Calculated properties

According to MACE-MPA-0 (machine-learned potential), Sc2FeGa4Sn2 (space group I4/mmm) (biaxial ε∥ = +1.5%, (001) plane) has an energy relative to the unstrained cell of 3.265 meV/atom and a mean in-plane stress, positive in tension of 1.727 GPa.

According to PET-OMat-S (machine-learned potential), La7YO12 (space group Pm) (biaxial ε∥ = -0.8%, (001) plane) has an energy relative to the unstrained cell of 1.206 meV/atom and a mean in-plane stress, positive in tension of -1.545 GPa.

According to DFT-r2SCAN, TaNbPd4 (space group Cmmm) ((001) in-plane biaxial strain of +2%, no out-of-plane cell relaxation) (remark: doubtful) has an energy relative to the unstrained cell of 19.09 meV/atom.

At the MACE-MPA-0 (machine-learned potential) level, KLaSn2O6 (space group I-42m) (+1% biaxial strain in the (001) plane) shows an energy relative to the unstrained cell of 2.015 meV/atom and a mean in-plane stress, positive in tension of 2.330 GPa.

At the PET-OMat-S (machine-learned potential) level, CrIr7 (space group Fm-3m) (biaxial ε∥ = +3%, (111) plane) shows an energy relative to the unstrained cell of 51.03 meV/atom and a mean in-plane stress, positive in tension of 17.84 GPa.

According to PET-OMat-S (machine-learned potential), Fe5Co2Ni (space group R3m) (+2.4% biaxial strain in the (0001) plane) has an energy relative to the unstrained cell of 14.82 meV/atom and a mean in-plane stress, positive in tension of 8.380 GPa.

At the DFT-PBEsol level, CuAuSn8 (space group C222) (+0.8% biaxial strain in the (010) plane) shows an energy relative to the unstrained cell of 0.638 meV/atom and a mean in-plane stress, positive in tension of 0.693 GPa.

At the DFT-r2SCAN level, monoclinic AlNbO4 (space group C2/m) (uniaxial strain ε = +0.8% along [010]) shows an energy relative to the unstrained cell of 0.610 meV/atom and a uniaxial stress, positive in tension of 2.295 GPa.

According to MACE-MPA-0 (machine-learned potential), α-Ga2O3 (space group R-3c) (+2.4% biaxial strain in the (10-10) plane, other dimensions held) has an energy relative to the unstrained cell of 14.53 meV/atom and a mean in-plane stress, positive in tension of 9.206 GPa.

According to DFT-r2SCAN, HfAu5Zn4 (space group P4/mmm) ((001) in-plane biaxial strain of +2%, no out-of-plane cell relaxation) (remark: doubtful) has an energy relative to the unstrained cell of 10.89 meV/atom.

According to PET-MAD-S 1.6 (machine-learned potential), CrB-type NbB (space group Cmcm) (+2.25% biaxial strain in the (001) plane, other dimensions held) has an energy relative to the unstrained cell of 21.27 meV/atom and a mean in-plane stress, positive in tension of 12.79 GPa.

According to rev-vdW-DF2, ZrSn3Se8 (space group P-3m1) ([11-20]–[0001] shear strain: +3.38%) has an energy relative to the unstrained cell of 0.823 meV/atom and a shear stress of 0.316 GPa.

According to GFN1-xTB (tight binding), Ti6O (space group P-31c) (biaxial ε∥ = +1.2%, (10-10) plane) has an energy relative to the unstrained cell of 3.992 meV/atom and a mean in-plane stress, positive in tension of 2.900 GPa.

According to PET-OMAD-S+D3(BJ) (machine-learned potential), S (space group P2_1/c) (biaxial ε∥ = -1%, (010) plane) (remark: doubtful: it relaxed to a cell whose proportions differ from the given one's by over 8%) has an energy relative to the unstrained cell of 0.320 meV/atom and a mean in-plane stress, positive in tension of -0.257 GPa.

According to MACE-MPA-0 (machine-learned potential), B2PAs (space group R3m) (biaxial ε∥ = -1.2%, (10-10) plane) has an energy relative to the unstrained cell of 4.046 meV/atom and a mean in-plane stress, positive in tension of -4.296 GPa.

At the DFT-PBEsol level, VTi2Si2C5 (space group P3m1) (biaxial ε∥ = +3%, (11-20) plane) (remark: doubtful) shows an energy relative to the unstrained cell of 21.74 meV/atom.